Q: What does r²SCAN give for Mg7Se3Te4 in R3m?
A: The hole conductivity effective mass (directional harmonic mean) is 0.606 m0.